{"formula": "PtPdSi2", "sg": "Pmc21", "case": "(010) surface, 6.1 Å film", "xc": "GGA-PBEsol", "remark": "doubtful: it includes the strain energy of another functional's geometry", "surface energy σ [J/m²]": 2.31}
{"formula": "(111) Fe surface", "sg": "Fm-3m, #225", "case": "3.9 Å film", "lab value": "Fe (phase not stated): mean surface energy = 2.1 J/m² (generally measured just below melting point)", "xc": "WC", "remark": "doubtful: it includes the strain energy of another functional's geometry", "surface energy σ [J/m²]": 2.89}
{"formula": "ruthenium palladium nickel germanide (RuPd2NiGe2)", "sg": "P4/nmm, #129", "case": "(100)-oriented surface, 3.6 Å film", "xc": "SevenNet-0 (machine-learned potential)", "surface energy σ [J/m²]": 1.42}
{"formula": "Mg-Sn compound Mg2Sn", "sg": "P-62m, #189", "case": "(10-10)-oriented surface, 9.7 Å film", "xc": "AM05", "remark": "doubtful: it includes the strain energy of another functional's geometry", "surface energy σ [J/m²]": 0.66}